Q: What does PBEsol give for orthorhombic Ni2CuSn (No. 40) ((001) plane strained biaxially by +1.2%)?
A: The distance from Cu to its farthest first-shell neighbor is 2.817 Å and the strain perpendicular to the (001) plane is -1.122 %.